crystal  symmetry  system  functional  result
Ti2BC  P2_1/m  -  PBEsol  near-Fermi-level density of states (DOS, window half-width ≈ 0.2 eV) 0.412 states/eV per atom
LiAlF4  P-43m  -  PBEsol  E_form -3.24 eV/atom
Mg2ZnO3  P2/m  neutral Zn on the Mg site (site 3 of 3), simulation box of 48 atoms  HSE06@PBE  calculated largest energy gap near the Fermi level 4.260 eV; calculated HOMO-LUMO energy gap ΔEHL 4.260 eV
Ag4Pb2HfSnSe8  C2  -  SevenNet-l3i5 (machine-learned potential)  E_form -0.44 eV/atom